Calculated properties

Formula & Space group & Method & Calculated E$_{g}$ [eV] \\
\hline
Pd$_{4}$Ag & No. 166 & AM05 & 0.00 \\